Computed values

Calculations on MoNiAs (P-62m) with PBEsol yield an energy of formation of -0.27 eV per atom.
With MACE-MPA-0 (machine-learned potential), we obtain for orthorhombic Ga4AlP3As2 (Imm2, #44) an energy of formation of -0.44 eV per atom.
With LDA, we obtain for monoclinic YSc2In2N5 (Cm, #8) (remark: doubtful: it includes the strain energy of another functional's geometry) an energy of formation of -1.36 eV per atom.
Calculations on Sc8In (I4/mmm) with LDA (remark: doubtful: it includes the strain energy of another functional's geometry) yield an energy of formation of -0.07 eV per atom.
With rVV10, we obtain for Br4I3Cl (Imm2) an energy of formation of -0.45 eV per atom.
With r²SCAN, we obtain for orthorhombic Ga3AlP2As2 (Fmm2, #42) an energy of formation of -0.53 eV per atom.
Calculations on cubic ScRhCu4 (F-43m, #216) with SOGGA yield an energy of formation of -0.25 eV per atom.
Calculations on cubic Sr4O3 (P-43m, #215) with BEEF-vdW yield an energy of formation of -2.28 eV per atom.